Simulation summary

tetragonal ordered HgS$_{0.5}$Se$_{0.25}$Te$_{0.25}$ (space group P$\bar{4}$m2) was studied in PBEsol, where its volume equals 28.4 Å³/atom.
orthorhombic TaV$_5$Se$_4$ (space group Cmmm) was studied in rVV10, where its theoretical band gap equals 0.00 eV.